First-principles data

We ran DFT-PBEsol on the perovskite phase of BaTiO₃ ((111) film at 0% biaxial strain, space group Cm, pseudocubic axes a ≤ b ≤ c, single domain at 0 K and fixed strain) (remark: the same calculation in r2SCAN+rVV10 missed its lab check; functionals give different space groups; the cell is polar, so this may be a frozen ferroelectric's response; r2SCAN+rVV10 missed a lab check of how strain shifts anatase's soft mode) and found that its field-induced polarization perpendicular to the film at 1 MV/cm, for the softer field polarity is 7.10 μC/cm2 and its out-of-plane energy storage density at 1 MV/cm (softer polarity) is 3.90 J/cm³.